DFT results

With r2SCAN, we obtain for the (10-11) surface of DyAl3 (R-3m) (ending in half a plane of DyAl over Dy) a directionally averaged tensile surface stress of 1.4 N/m.